1. Cu3TeS3Br (R3m, rhombohedral): DFT-r2SCAN calculated Eg 1.1 eV
2. ScCrMnC2 (C2/m): DFT-r2SCAN calculated Eg 0.0 eV